DFT results

Task: estimate the an independent-particle absorption spectrum (r²SCAN+rVV10, shifted to HSE06's gap) result for KGe3TaO9 in P-6c2 (gap: HSE06, wavelength: 589, thickness: 500).
Answer: theoretical height of the onset of absorption above the band gap 0.33 eV, refractive index at 589 nm 1.74 and birefringence at 589 nm 0.034

Task: estimate the an independent-particle absorption spectrum (r²SCAN, shifted to G0W0's gap) result for rh-In2O3.
Answer: theoretical height of the onset of absorption above the band gap 0.41 eV

Q: What does r²SCAN+rVV10 give for CsPdPtSe3 in C2/m (gap: own, wavelength: 589, thickness: 500)?
A: The theoretical height of the onset of absorption above the band gap is 0.25 eV, the theoretical Kane energy of the transition across the least direct gap is 0.18 eV, the spread of the onset of absorption between polarisations is 0.15 eV, the absorption coefficient at 589 nm is 28.99 per μm, the limiting solar efficiency of a film 500 nm thick is 16.0 % and the refractive index at 589 nm is 3.10.

Task: estimate the an independent-particle absorption spectrum (r²SCAN, shifted to HSE06's gap) result for Na2LiSb in P6_3/mmc (gap: HSE06, wavelength: 760, thickness: 500).
Answer: theoretical height of the onset of absorption above the band gap 0.10 eV and spread of the onset of absorption between polarisations 0.58 eV

Task: estimate the an independent-particle absorption spectrum (r²SCAN, shifted to HSE06's gap) result for Na7Sn2I11 in C2/m (gap: HSE06, wavelength: 589, thickness: 500).
Answer: theoretical height of the onset of absorption above the band gap 0.00 eV, refractive index at 589 nm 2.56 and birefringence at 589 nm 1.088

Task: estimate the an independent-particle absorption spectrum (r²SCAN, shifted to HSE06's gap) result for BaCaNb4O8 in P2_1/m (gap: HSE06, wavelength: 589, thickness: 500).
Answer: theoretical height of the onset of absorption above the band gap 0.11 eV, refractive index at 589 nm 3.21 and birefringence at 589 nm 1.406

Task: estimate the an independent-particle absorption spectrum (r²SCAN, shifted to G0W0's gap) result for AgMgF5 in C2/c (gap: G0W0, wavelength: 589, thickness: 500).
Answer: theoretical height of the onset of absorption above the band gap 0.08 eV, refractive index at 589 nm 1.66 and birefringence at 589 nm 0.354

Q: What does an independent-particle absorption spectrum (r²SCAN, shifted to HSE06's gap) give for Ba(N3)Cl in P21/m (gap: HSE06, wavelength: 589, thickness: 500)?
A: The theoretical height of the onset of absorption above the band gap is 0.18 eV, the spread of the onset of absorption between polarisations is 0.44 eV, the absorption coefficient at 589 nm is 0.00 per μm, the limiting solar efficiency of a film 500 nm thick is 0.0 %, the refractive index at 589 nm is 1.89 and the birefringence at 589 nm is 0.591.

Q: What does an independent-particle absorption spectrum (r²SCAN+rVV10, shifted to HSE06's gap) give for Li11Si6As5Te22 in C2 (gap: HSE06, wavelength: 589, thickness: 30)?
A: The theoretical height of the onset of absorption above the band gap is 0.17 eV, the refractive index at 589 nm is 5.28 and the birefringence at 589 nm is 1.347.

Task: estimate the an independent-particle absorption spectrum (r²SCAN+rVV10, shifted to HSE06's gap) result for LiAlCl4 in I-4 (gap: HSE06, wavelength: 589, thickness: 500).
Answer: theoretical height of the onset of absorption above the band gap 0.22 eV, spread of the onset of absorption between polarisations 0.00 eV, absorption coefficient at 589 nm 0.00 per μm, limiting solar efficiency of a film 500 nm thick 0.0 %, refractive index at 589 nm 1.64 and birefringence at 589 nm 0.001

Task: estimate the an independent-particle absorption spectrum (r²SCAN+rVV10, shifted to HSE06's gap) result for ZrSnS4 in P-3m1 (gap: HSE06, wavelength: 589, thickness: 500).
Answer: theoretical height of the onset of absorption above the band gap 0.74 eV, refractive index at 589 nm 3.11 and birefringence at 589 nm 0.354

Q: What does an independent-particle absorption spectrum (r²SCAN, shifted to HSE06's gap) give for Li3S2 in P-3m1 (gap: HSE06, wavelength: 350, thickness: 500)?
A: The theoretical height of the onset of absorption above the band gap is 1.33 eV, the refractive index at 350 nm is 2.15 and the birefringence at 350 nm is 0.395.